Simulation summary

Within DFT (r2SCAN), the (B_{C} + Fᵢ) complex in 4H-SiC (4H polytype, charge 0, Cs symmetry, atom: the defect's F, with 1 B and 1 Si as neighbours) is found to have a bond angle θ(B-F-Si) of 145 deg.